barium gallium oxide Ba3GaO (Pm-3m) by DFT-PBEsol => polycrystalline Poisson's ratio ν (Hill average) 0.293, vL (polycrystal) 3.350 km s⁻¹, transverse elastic wave velocity in the polycrystal 1.812 km s⁻¹, θD from elastic constants 192.5 K
manganese vanadium oxide Mn2VO4 (C2/m) by MACE-MPA-0 (machine-learned potential) (remark: not the ground state) => Voigt–Reuss–Hill shear modulus 38.41 GPa, polycrystalline Young's modulus (Hill) 106.0 GPa, polycrystalline Poisson's ratio ν (Hill average) 0.380, vL (polycrystal) 6.974 km s⁻¹, transverse elastic wave velocity in the polycrystal 3.065 km s⁻¹, θD from elastic constants 437.6 K
Nb2PtAu intermetallic (Cmmm) by DFT-PBEsol => electron-phonon resistivity at 300 K 12.1 uOhm cm
Sr2LuAsO6 (Fm-3m) by AM05 => cell volume per atom 12.8 Å³ per atom